- CoPd3 in Pm-3m, (111) surface, 6.7 Å film: AM05 (remark: doubtful: it includes the strain energy of another functional's geometry) surface energy 1.78 J m-2
- PbSnSSe(11-20) surface in R3m, no. 160, 8.4 Å thin film: GGA-PBE ionisation energy 4.43 eV
- HfSnS2Se2 in P2/m, no. 10, neutral Se_i, 24-atom simulation cell: PBE+D3(BJ) maximum change in position of a host atom 1.561 Å
- bcc Fe in Im-3m, (111) surface, 4.8 Å film: GGA-PBEsol slab thickness d between the centres of the outermost atoms 3.773 Å